{"formula": "Mo(110)-(2×1)-O (0.5 ML, threefold hollows) vs. amorphous HfO2 with 6.7 OH nm⁻²", "case": "initial uptake of MoO2Cl2 with no inhibitor, partial pressure of the precursor: 10 Pa", "xc": "transition-state theory on rev-vdW-DF2//r2SCAN+rVV10 (no better than guessing on published processes)", "remark": "this method missed its lab check on sticking probabilities; first steps on ideal surfaces, not a film's selectivity; one patch of a glass that a learned potential made; this approach missed its lab check on selectivity; uptake on O-covered Mo may be too high", "log10(rate on O-covered Mo / rate on HfO2) at 250 °C": 0.0, "log10(rate on O-covered Mo / rate on HfO2) at 400 °C": -0.3}